Calculated properties

Crystal & Symmetry & System & Theory & Remark & Result \\
\hline
gaseous Hf(NMe2)(OH)2 & - & name: (dimethylamido)dihydroxohafnium & binary-encounter-Bethe (BEB) theory on Hartree-Fock orbitals with an ωB97M-V threshold & not checked against measurements; Hartree-Fock's electronic state may differ from DFT's & electron-impact ionization rate coefficient (Maxwellian electrons, kT = 2 eV) 1.3e-15 m³/s; electron-impact ionization rate coefficient (Maxwellian electrons, kT = 3 eV) 6.1e-15 m³/s; electron-impact ionization rate coefficient (Maxwellian electrons, kT = 5 eV) 2.7e-14 m³/s; electron-impact ionization rate coefficient (Maxwellian electrons, kT = 10 eV) 1.2e-13 m³/s \\
silanol-terminated SiO$_{2}$ (α-cristobalite, (101) face) with 4.9 single ≡Si–OH sites per nm² & - & Hf atom (in C4H14HfN3; bonded to 3 N, and to 2 O of the surface) of the adsorbed product of the step O-Hf(C5H5)(NMe2)2* + NH3 → O-Hf(NH2)(NMe2)2* + CpH (earlier: HfCp(NMe2)3 binds at O-H and loses NMe2 as HNMe2), coverage 0.61 × 10¹⁴ cm⁻² & r²SCAN+rVV10 & the product may have lower forms & shortest bond length Hf-N 2.02 Å; longest bond length Hf-N 2.10 Å; shortest bond length Hf-O (to the surface) 1.98 Å; longest bond length Hf-O (to the surface) 2.54 Å; height above the adsorbate-free surface's top heavy atom 1.4 Å \\
amorphous phase of InGaZnO$_{4}$ (270 K/ps quench) & - & O atom (bonded to 2 In, 1 Ga and 1 Zn; 2.44 Å from the defect) at interstitial H (charge -1; as H on metal; nearest metals Ga at 1.7 Å, Zn at 1.8 Å, Zn at 2.6 Å, In at 3.0 Å and Ga at 3.1 Å) & LAK on r²SCAN geometries & such values missed their lab check; a learned potential made the glass; usually not the lowest form at this charge & quadrupole coupling C_Q of ¹⁷O 1.85 MHz \\
clean Ru(0001) & - & reaction Ru(EtCp)2 → C14H17Ru* + H* (by C-H scission; Ru(EtCp)2 = bis(ethylcyclopentadienyl)ruthenium) at a full inhibitor layer of chlorotrimethylsilane (bound by SiMe3Cl → SiC3H8Cl* + ½ H2; 1.9 per nm²), less one molecule per cell,, at a gas pressure of 10 Pa, in a 1.57 nm² simulation cell & transition-state theory on r²SCAN+rVV10 & not checked against measurements; an unconfirmed saddle; the inhibitors move aside, over an unknown barrier; the reference layer relaxed to a lower form; with estimated vibrations & Arrhenius activation energy of the reaction from the adsorbed state (250 °C) 0.46 eV; log10 of the prefactor of the reaction from the adsorbed state in s⁻¹ (250 °C) 13.1; log10 of the rate constant of the reaction from the adsorbed state in s⁻¹ (250 °C) 8.6; log10 of the reverse rate constant in s⁻¹ (250 °C) 8.7; log10 of the reaction probability per collision (250 °C) 0.0 \\
gas-phase reaction BMe2(NEtMe) → BMe2 + NEtMe & - & - & ωB97M(2)//PBE0-D3(BJ) & not checked against measurements & bond dissociation enthalpy at 298 K 522.0 kJ/mol \\
SrIn$_{2}$ & P6$_{3}$/mmc & relaxed using the r2SCAN functional & GGA-PBEsol & - & ballistic conductance per area (across the (0001) plane) 0.0726 ×10¹⁵ S/m²; ballistic conductance per area (across the (10-10) plane) 0.126 ×10¹⁵ S/m²; ballistic conductance per area (across the (11-20) plane) 0.127 ×10¹⁵ S/m²; ballistic conductance per area (across the (10-11) plane) 0.118 ×10¹⁵ S/m² \\
Pt & Fm-3m & suspended (100)-oriented film, 2.94 nm in thickness,, conduction along [011] at 300 K, 15 atomic planes thick & PBEsol + non-self-consistent spin-orbit coupling & not checked against measurements & ballistic conductance per width 52.3 G₀/nm; ballistic conductance per cross-sectional area 1.38 ×10¹⁵ S/m²; ratio to the bulk's ballistic conductance per area 0.782; ratio to the bulk's conductivity (at the same constant relaxation time) 0.604 \\
the reaction WO(OH)Cl2* + H* → WOCl2* + H2O* on Si-terminated tetragonal WSi2(112) & - & - & harmonic transition-state theory on optB88-vdW//rev-vdW-DF2 & the same calculation in rev-vdW-DF2 missed its lab check on barriers; the saddle is only one stage's, and another may be higher; DFT didn't follow the whole path & log10 of the backward rate constant in s⁻¹ (300 °C, per site at unit coverages) 4.3 \\
HfO$_{2}$(001) (monoclinic, aminated, 3.8 bridging NH$_{2}$ + 3.8 bridging OH per nm²) & - & surface N atom (bonded to 2 H and Hf, and to C of the adsorbate; 1.2 Å above the adsorbate-free surface's top heavy atom) beside intact adsorbed acetic acid, coverage 0.95 × 10¹⁴ cm⁻² & r²SCAN+rVV10 & the surface is metastable, as it has a lower form; at best metastable, as a reacted form is lower; a bond of the surface opens & bond length N-H 1.01 Å; bond length N-Hf 2.48 Å; bond length N-C (to the adsorbate) 1.49 Å \\
clean germanium-terminated silicon (001) surface, 2×1 & - & reaction SiH4(g) → SiH3* + H* (dissociative adsorption) at the two atoms of one dimer (bare Ge and bare Ge), 2.36 nm² slab cell & rev-vdW-DF2//r²SCAN+rVV10 & r2SCAN+rVV10 missed its lab check on barriers & activation barrier (from the adsorbed state) 0.67 eV; transition-state energy (relative to the separated reactants) 0.37 eV; reverse barrier 1.65 eV; overall barrier (largest rise from any state to a later one) 0.67 eV \\
zircon-type ZrSiO$_{4}$ & - & $\mathrm{V_{Zr}}$ center, charge -4, atom: Si with 4 O at 1.58 to 1.66 Å, 3.0 Å from the defect & HSE06 ΔSCF on r²SCAN geometries & such values missed their lab check; the frozen core may make Si's shifts 10 to 20% too large & core-level Si 2p binding-energy shift (relative to the perfect crystal) -1.55 eV \\
O vacancy in an W(110)/amorphous HfO$_{2}$/W(110) stack with 6.2 more O per nm² & - & within the amorphous HfO$_{2}$ layer, d = 7.9 Å from the electrode's outermost plane, interface 1, 3 Hf neighbours, 8.8×10¹³ cm^-2 & r²SCAN & one site in one model; only metastable here; not checked against measurements & formation energy at the electrode's Fermi level (against O2 molecules) 6.42 eV; scavenging energy to move this site's O into the electrode (negative if favourable) (between the electrode's inner atoms) 6.49 eV; energy to move this site's O to the nearer interface (negative if favourable) 2.40 eV \\
GaAs:Ge (F-43m, [Ge] = 1.4×10²¹ cm⁻³, 6.25% of the Ga sublattice) & - & periodic neutral impurities, r2SCAN lattice of the undoped host, spin-orbit coupling neglected & HSE06 on r²SCAN geometries & not checked against measurements & shift of the valence band edge on doping (aligned at the host's cores) -0.058 eV; spectral weight kept by the valence band edge 99 %; share of the valence band edge on Ge 1.2 %; shift of the conduction band edge on doping (aligned at the host's cores) -0.295 eV; spectral weight kept by the conduction band edge 85 %; share of the conduction band edge on Ge 9.5 % \\
gaseous tris(acetylacetonato)rhodium (Rh(acac)3) & - & C atom (bonded to H and 2 C; one of 3 alike), isolated gas-phase molecule & r²SCAN ΔSCF on r²SCAN+rVV10 geometries & its lab check passed, but lacked some of these elements & core-level C 1s binding energy (from the vacuum level, calibrated to one measured line) 289.22 eV; core-level C 1s binding-energy shift (relative to C bonded to 4 H in gaseous CH4) -1.62 eV; initial-state part of the C 1s shift (relative to C bonded to 4 H in gaseous CH4) 0.09 eV; final-state (screening) part of the C 1s shift (relative to C bonded to 4 H in gaseous CH4) -1.71 eV \\
cubic Sc$_{2}$O$_{3}$ & Ia-3 & $\mathrm{Cu_{i}}$ center & DD-RSH-CAM & the guest may have taken a host atom's site; this charge state isn't settled & distance from the Cu atom to its nearest neighbour, O (charge -1) 1.96 Å \\
benzotriazole adsorbed on Si(100)-(2×1), with one OH and one H on each dimer, and every OH on the same side of the row & - & adsorbed without dissociation, 0.85/nm² & r²SCAN+rVV10 & - & shortest hydrogen bond (O-H···N, from the surface's H to the acceptor) 1.82 Å; largest change in N-N bond length on adsorption -0.014 Å \\
Ag at the Cu(111)/Al-terminated wurtzite AlN(0001) coincidence interface & - & areal solute density 1/0.72 nm⁻², commensurate 13:9 surface cells, θ = 13.9°, ε(AlN) = -2.2%, -2.2% & r²SCAN & not checked against measurements; an idealized interface, with no sites tried inside the AlN; the conductor would break within itself first & free-surface segregation energy from a substitutional site in bulk Cu (negative if bound) (solute on the Cu fracture surface) -0.58 eV \\
gaseous GeCl2(NCMe) & - & name: (acetonitrile)dichlorogermanium & binary-encounter-Bethe (BEB) theory on Hartree-Fock orbitals with an ωB97M-V threshold & not checked against measurements & total electron-impact ionization cross section at 10 eV 0.165 Å²; total electron-impact ionization cross section at 12 eV 0.747 Å²; total electron-impact ionization cross section at 15 eV 2.76 Å²; total electron-impact ionization cross section at 20 eV 6.34 Å²; total electron-impact ionization cross section at 30 eV 11.4 Å²; total electron-impact ionization cross section at 50 eV 15.3 Å² \\
clean Cu(111) & - & reaction HfCp(NMe2)3 → Hf(C5H5)(NMe2)2* + NMe2* (HfCp(NMe2)3 = (cyclopentadienyl)tris(dimethylamido)hafnium) at a full inhibitor layer of 1,2,4-triazole (bound by triazole → C2H2N3* + ½ H2; 5.4 per nm²), at a gas pressure of 10 Pa, in a 1.48 nm² simulation cell & transition-state theory on rev-vdW-DF2//r²SCAN+rVV10 & not checked against measurements; a lower path may exist; an unconfirmed saddle; the inhibitors move aside, over an unknown barrier; with estimated vibrations & log10 of the net rate per site in s⁻¹, ignoring competing reactions (150 °C) -21.4; log10 of the net rate per site in s⁻¹, ignoring competing reactions (250 °C) -18.3; log10 of the net rate per site in s⁻¹, ignoring competing reactions (350 °C) -16.2 \\
second transition state in the aqueous cleavage of the Si-C bond of Si(OSiH3)3-CH3 (a cluster model of a low-k organosilicate) by water (helped by NH3) & - & 3 further explicit waters, etchant at 1 mol/L, associative path; at this point: Si-C breaks and H transfer & B3LYP-D4/C-PCM & - & Si-C distance (bond to the leaving group) 2.555 Å; magnitude of the imaginary frequency 796 cm-1 \\
α-AlF$_{3}$ (01-12) surface with one additional AlF$_{3}$ unit on it & - & reaction Al* + 3 F* + Zn(C2H5)2(g) → AlF2(C2H5)(g) + ZnF(C2H5)(g) at the added Al atom (originally bonded to 5 F), lateral cell area of 1.92 nm² & RPBE//r²SCAN+rVV10 & r2SCAN+rVV10 missed its lab check on which materials etch & overall reaction energy per atom removed 2.28 eV \\
the reactant complex of the gas-phase reaction C6H5NH2 + SiCl(OSiH3)3 → HCl + Si(OSiH3)3(NHC6H5) & - & singlet; second reactant: a molecular model of a chloride; surface modeled: silica & PW6B95-D3(BJ)//ωB97X-D3(BJ) & not checked against measurements & enthalpy at 298 K relative to the separated reactants -32.0 kJ/mol \\
a Si dangling bond (backed by two Ge and one Si) near the interface of HfO2/SiO2 on Si0.75Ge0.25(001) strained to Si & - & 0.6 Å into the Si0.75Ge0.25 from interface 4, the lower (001) face of Si0.75Ge0.25 against SiO2, total charge 0, reaction: Si• + H2 → Si-H + H & HSE & one path at one site in one model; the released atom ends up bonded, not free; an end point may not be fully relaxed; more than one step, with one saddle converged; the path dips below its end; this method missed its lab check & reverse barrier 0.43 eV \\
bixbyite In2O3 & Ia-3 & Os on In's site, in its lowest form at each charge & HSE & the supercell may bias an open shell's anisotropy; not checked against measurements & lowest principal value of the elastic dipole (positive if it expands the crystal) (charge +1, Fermi level at the valence band top) -6.5 eV; middle principal value of the elastic dipole (positive if it expands the crystal) (charge +1, Fermi level at the valence band top) -5.2 eV; highest principal value of the elastic dipole (positive if it expands the crystal) (charge +1, Fermi level at the valence band top) -4.4 eV \\
4H-SiC & - & $\mathrm{Fe_{Si}}$ center, polytype 4H, Si h-site, defect charge -1, spin 2S = 5, no carrier-phonon scattering, orientational average & PBEsol (partly with r²SCAN force constants) + T-matrix and Boltzmann transport & the same calculation in r2SCAN missed its lab check on dopants that give free carriers; the defect's scattering is probably a little low; leaves out scattering by the defect's spin or reorientation & lattice thermal conductivity at 300 K (1e17 defects/cm³) 424 W/(m K); lattice thermal conductivity at 300 K (1e18 defects/cm³) 415 W/(m K); lattice thermal conductivity at 300 K (1e19 defects/cm³) 358 W/(m K); lattice thermal conductivity at 300 K (1e20 defects/cm³) 217 W/(m K); lattice thermal conductivity at 300 K (1e21 defects/cm³) 100 W/(m K) \\
entrance-channel complex of the gas-phase HfI$_{4}$ + SiF(OSiH$_{3}$)$_{3}$ → HfFI$_{3}$ + SiI(OSiH$_{3}$)$_{3}$ reaction & - & singlet; second reactant: a molecular model of a fluoride; surface modeled: silica & ωB97X-D3(BJ) & - & entropy at 298 K and 1 bar relative to the separated reactants -208.7 J/(mol K); Hf-O distance (additional bond between the two reactants) 2.34 Å; Hf-O Mayer bond order (additional bond between the two reactants) 0.27; total Hirshfeld charge on the first reactant's atoms -0.14 e \\
•Si≡C3 defect near the SiO$_{2}$/4H-SiC(11-20) interface & - & 0.8 Å into the 4H-SiC from interface 2, total charge +1, reaction: Si-H + H in a bond of the channel → bare Si + H2 & HSE & one path at one site in one model; an end point may not be fully relaxed; the path dips below its start; this method missed its lab check & reaction energy (final less initial state) -0.30 eV \\
gas-phase reaction Si(NMe2)3(Me-amd) → Si(NMe2)2(Me-amd) + NMe2 & - & Me-amd: N,N'-dimethylacetamidinato & a collision-limit estimate on PBE0-D3(BJ) & not checked against measurements & log10 of an upper bound on the high-pressure rate constant in s⁻¹ (200 °C) -16.3; log10 of an upper bound on the high-pressure rate constant in s⁻¹ (300 °C) -9.9; log10 of an upper bound on the high-pressure rate constant in s⁻¹ (400 °C) -5.4 \\
the gas-phase dissociative ionization e⁻ + B(OH)3 → B(OH)2⁺ + OH + 2 e⁻ & - & - & ωB97M-V//ωB97X-D3(BJ) & not checked against measurements & thermochemical threshold energy at 0 K 12.96 eV \\
Cl-terminated Si$_{0.75}$Ge$_{0.25}$(001)-(2×1) at the in-plane lattice parameter of Si (−1.0% strain) & - & reaction H2(g) + Cl* → H* + HCl(g) (exchange with a surface group; the two bonds swap partners) at a surface Si atom, 2.36 nm² slab cell & ωB97M-V//r²SCAN+rVV10 & not checked against measurements; one random arrangement of the alloy & activation barrier (from the adsorbed state) 2.10 eV; transition-state energy (relative to the separated reactants) 2.06 eV; reverse barrier (from the adsorbed products) 1.51 eV \\
free-standing rutile (P42/mnm) TiO$_{2}$(001) slab with 9 cation layers & - & without adsorbed species & PBEsol on r²SCAN+rVV10 geometries & not checked against measurements; these methods wrongly put other TiO2 phases below rutile & energy relative to the bulk rutile (P42/mnm) phase 431.3 meV per cation \\
bare Si(100) in the p(2×2) buckled-dimer reconstruction relative to OH-terminated amorphous SiO$_{2}$ (4.1 groups/nm²) & - & initial uptake of (tert-butyl)phosphine with no inhibitor, p$_{precursor}$ = 10 Pa & transition-state theory on rev-vdW-DF2//r²SCAN+rVV10 (no better than guessing on published processes) & this method missed its lab check on sticking probabilities; first steps on ideal surfaces, not a film's selectivity; one patch of a glass that a learned potential made; the limits are for a further step that takes 1 s or no time; the slab has a lower form; this approach missed its lab check on selectivity; uptake on SiO2 may be too low; uptake on bare Si may be too low & lower limit of log10 of the uptake rate on bare Si over that on SiO2 (400 °C) 14.7; lower limit of log10 of the uptake rate on bare Si over that on SiO2 (500 °C) 12.5; lower limit of log10 of the uptake rate on bare Si over that on SiO2 (600 °C) 11.2; upper limit of log10 of the uptake rate on bare Si over that on SiO2 (400 °C) 19.7; upper limit of log10 of the uptake rate on bare Si over that on SiO2 (500 °C) 17.8; upper limit of log10 of the uptake rate on bare Si over that on SiO2 (600 °C) 16.3 \\